Calculated properties

At the DFT-r2SCAN level, K5 O3 Rb1 in #166 shows a net spin moment of 0.0 μ_B/atom.